{"formula": "Hg2CdZnS4", "sg": "I-42m", "case": "(102) surface, ending in S over Hg2CdZnS2, from the bulk band edges", "xc": "HSE", "ionization potential [eV]": 6.3}
{"formula": "BiAg₆F₁₂", "sg": "P1̄, No. 2", "case": "(010) face, top layer half a plane of F, then Ag, half a plane of F and Ag, from the bulk band edges", "xc": "r²SCAN", "ionization potential [eV]": 6.7}